First-principles data

PBEsol gives tetragonal WRuAl (I4mm) an electronic density of states near the Fermi level (within about 0.2 eV) of 0.466 states/eV per atom, an average Fermi velocity of 4.707 10⁵ m/s, a modulus of rigidity (Hill average) of 130.4 GPa, a modulus of elasticity (Hill average) of 332.1 GPa, a single-crystal elastic constant C11 of 421.2 GPa and a single-crystal elastic constant C12 of 133.8 GPa.

WC gives tetragonal MgCd₃O₄ (I4/mmm) an electronic density of states near the Fermi level (within about 0.2 eV) of 0.098 states/eV per atom.

HSE06 predicts that hexagonal HfRuP (remark: doubtful: the average over energy may be far from the value at the Fermi level itself, and can even change the other way) has an electronic density of states near the Fermi level (within about 0.2 eV) of 0.429 states/eV per atom.

r2SCAN+rVV10 gives monoclinic Ni₄TeS₃ (Pm) (-0.75% uniaxial strain along [100]) an electronic density of states near the Fermi level (within about 0.2 eV) of 0.691 states/eV per atom, an E_strained − E_unstrained of 0.237 meV atom⁻¹ and a uniaxial stress σ (positive in tension) of -0.638 GPa.

PBEsol predicts that Ni2AuGa (P4/mmm) (+2.4% biaxial strain in the (001) plane, other dimensions held) has an electronic density of states near the Fermi level (within about 0.2 eV) of 0.463 states/eV per atom, an average Fermi velocity of 2.223 10⁵ m/s, an E_strained − E_unstrained of 17.05 meV atom⁻¹ and a mean in-plane stress (negative in compression) of 8.416 GPa.

HSE06 predicts that HfAg2In (F-43m) has an electronic density of states near the Fermi level (within about 0.2 eV) of 0.404 states/eV per atom and an average Fermi velocity of 5.991 10⁵ m/s.

rSCAN gives MgNi2Al (Fm-3m) an electronic density of states near the Fermi level (within about 0.2 eV) of 0.578 states/eV per atom and an average Fermi velocity of 5.728 10⁵ m/s.

SOGGA predicts that cubic HfTi₃N₄ (Pm-3m) has an electronic density of states near the Fermi level (within about 0.2 eV) of 0.414 states/eV per atom.